{"formula": "La3Ni3Ga", "sg": "Cmcm", "xc": "DFT (r2SCAN)", "lightness (L*)": 80, "a*": 1, "CIE 1976 b* coordinate": 0.00, "metric chroma C*ab": 1}
{"formula": "Li6Rh2O7", "sg": "P-1", "xc": "DFT (r2SCAN)", "electric field gradient (EFG) Vzz at rhodium nuclei [×10²¹ V/m²]": 9.23, "rhodium electric field gradient (EFG) asymmetry parameter": 0.42}